Compound	Space group	Method	Atomic volume [Å3/atom]
HfTiN2O	I4mm	SevenNet-0 (machine-learned potential)	15.9